Computed values

When H in an interstitial position complexed with a Si vacancy ($\mathrm{H_{i}}$–$\mathrm{V_{Si}}$) in alpha-quartz SiO$_2$ (P3$_2$21) (charge -1, C1 symmetry, local vibrational mode: the highest of 3, mainly a stretch of O-H) is calculated with r²SCAN (remark: may depend on the cell's size and k-points; rough, as the stretch pulls hard on its neighbours), the harmonic frequency shift on replacing the defect's hydrogen with deuterium is -504.6 cm^-1, the H/D wavenumber ratio in the harmonic approximation on deuteration of the defect is 1.316 and the Δω$_{harm}$ (¹⁶O → ¹⁸O at an O site 1.06 Å from the defect H) is -12.7 cm^-1.